Calculated properties

| crystal | space group | system | functional | remark | result |
|---|---|---|---|---|---|
| ZrSn₃S₇Se | Pm | - | r2SCAN+D3(BJ) | - | mean atomic volume 23.4 A^3/atom |
| (110)-oriented LiBa₂RuO₆ surface | Fm3̄m | d_slab = 8.5 Å | DFT (PBEsol) | doubtful | work function Φ 4.89 eV |